Simulation summary

At the LDA level, Pb5SnSe3S3 [P4/mmm] shows an elastic constant C44 of 19.86 GPa, a Poisson's ratio (Hill average) of 0.265, a longitudinal speed of sound in a polycrystal of 3.664 km/s, a transverse speed of sound in a polycrystal of 2.071 km/s and an elastic Debye temperature of 232.8 K.

At the PET-OMat-S (machine-learned potential) level, Mn2RuZnC [P4/mmm] (remark: not the ground state) shows an elastic constant C44 of 65.93 GPa, a Poisson's ratio (Hill average) of 0.256, a longitudinal speed of sound in a polycrystal of 5.241 km/s, a transverse speed of sound in a polycrystal of 3.003 km/s and an elastic Debye temperature of 432.6 K.

At the MACE-MPA-0 (machine-learned potential) level, CdZn3Se3Te [R3m] shows an elastic constant C44 of 17.40 GPa, a Poisson's ratio (Hill average) of 0.319, a longitudinal speed of sound in a polycrystal of 3.787 km/s, a transverse speed of sound in a polycrystal of 1.953 km/s and an elastic Debye temperature of 217.7 K.

According to PET-OMat-S (machine-learned potential), Cd4Pd2GaAl [P-6m2] has an elastic constant C44 of 36.99 GPa, a Poisson's ratio (Hill average) of 0.304, a longitudinal speed of sound in a polycrystal of 4.060 km/s, a transverse speed of sound in a polycrystal of 2.155 km/s and an elastic Debye temperature of 268.4 K.

According to PET-OMat-S (machine-learned potential), HoInSe2 [R-3m] has an elastic constant C44 of 22.68 GPa, a Poisson's ratio (Hill average) of 0.253, a longitudinal speed of sound in a polycrystal of 3.270 km/s, a transverse speed of sound in a polycrystal of 1.880 km/s and an elastic Debye temperature of 203.1 K.

According to Stillinger-Weber (force field), ordered HgSe0.2Te0.8 [I-4m2] has an elastic constant C44 of 18.32 GPa, a Poisson's ratio (Hill average) of 0.346, a longitudinal speed of sound in a polycrystal of 2.807 km/s, a transverse speed of sound in a polycrystal of 1.361 km/s and an elastic Debye temperature of 142.6 K.

At the PBEsol level, CaNiO [P42/mmc] shows an elastic constant C44 of 38.66 GPa, a Poisson's ratio (Hill average) of 0.288, a longitudinal speed of sound in a polycrystal of 6.263 km/s, a transverse speed of sound in a polycrystal of 3.415 km/s and an elastic Debye temperature of 469.7 K.

According to MACE-MPA-0+D3(BJ) (machine-learned potential), Cd2Al2Te5 [P-3m1] has an elastic constant C44 of 6.19 GPa and a Poisson's ratio (Hill average) of 0.364.

According to PET-OMAD-S (machine-learned potential), Ti3NbC2N2 [R-3m] has an elastic constant C44 of 189.6 GPa, a Poisson's ratio (Hill average) of 0.235, a longitudinal speed of sound in a polycrystal of 8.884 km/s, a transverse speed of sound in a polycrystal of 5.229 km/s and an elastic Debye temperature of 804.1 K.

According to PBEsol, MoCu3S4 [P-43m] (at the lattice parameters of MoCu3Se4) has an elastic constant C44 of 17.74 GPa, a largest spin moment on one atom of 0.501 μB, a Poisson's ratio (Hill average) of 0.284, a longitudinal speed of sound in a polycrystal of 3.525 km/s, a transverse speed of sound in a polycrystal of 1.935 km/s and an elastic Debye temperature of 232.9 K.

According to PET-OMat-S (machine-learned potential), Ru2CoPt4Al [P4/mmm] (remark: not the ground state) has an elastic constant C44 of 118.4 GPa, a Poisson's ratio (Hill average) of 0.302, a longitudinal speed of sound in a polycrystal of 4.793 km/s, a transverse speed of sound in a polycrystal of 2.551 km/s and an elastic Debye temperature of 349.0 K.

At the PET-OMAD-S (machine-learned potential) level, MoGa2 [P6222] shows an elastic constant C44 of 33.94 GPa, a Poisson's ratio (Hill average) of 0.286, a longitudinal speed of sound in a polycrystal of 4.913 km/s, a transverse speed of sound in a polycrystal of 2.689 km/s and an elastic Debye temperature of 344.7 K.

At the PET-OMAD-S (machine-learned potential) level, MgHg2Zn2Se5 [I-4m2] shows an elastic constant C44 of 23.26 GPa, a Poisson's ratio (Hill average) of 0.354, a longitudinal speed of sound in a polycrystal of 3.527 km/s, a transverse speed of sound in a polycrystal of 1.678 km/s and an elastic Debye temperature of 190.8 K.

At the PET-OMat-S (machine-learned potential) level, FeIrPdMn [I-4m2] shows an elastic constant C44 of 102.9 GPa, a Poisson's ratio (Hill average) of 0.202, a longitudinal speed of sound in a polycrystal of 4.030 km/s, a transverse speed of sound in a polycrystal of 2.462 km/s and an elastic Debye temperature of 337.9 K.

At the PET-OMat-S (machine-learned potential) level, Mg2Hg6S5Se3 [P3m1] shows an elastic constant C44 of 14.59 GPa, a Poisson's ratio (Hill average) of 0.344, a longitudinal speed of sound in a polycrystal of 3.308 km/s, a transverse speed of sound in a polycrystal of 1.613 km/s and an elastic Debye temperature of 179.1 K.

According to MACE-MPA-0 (machine-learned potential), Sn5Ge2Pb3 [R3m] has an elastic constant C44 of 7.99 GPa, a Poisson's ratio (Hill average) of 0.378, a longitudinal speed of sound in a polycrystal of 2.674 km/s, a transverse speed of sound in a polycrystal of 1.183 km/s and an elastic Debye temperature of 121.3 K.